Computed values

compound  symmetry  theory  formation energy [eV per atom]
Al2FeGaMg2O8  Imm2  r2SCAN+U  -2.80
W4B4Se11S  P-3m1  r2SCAN+rVV10  -0.47
Ge24Se5  Imm2  r²SCAN  -0.05
Al3Ga9La3O48SbSc7Y9  R3  r²SCAN  -3.26
Au3Ba2Ga5  Ibam  r²SCAN  -0.60
Be3P2 (triberyllium diphosphide)  I-42d  r2SCAN+rVV10  -0.33
Heusler Fe2SnTi  -  r2SCAN+rVV10  -0.15
Ni3O8Zn2  P6_3mc  r2SCAN+U+rVV10  -1.01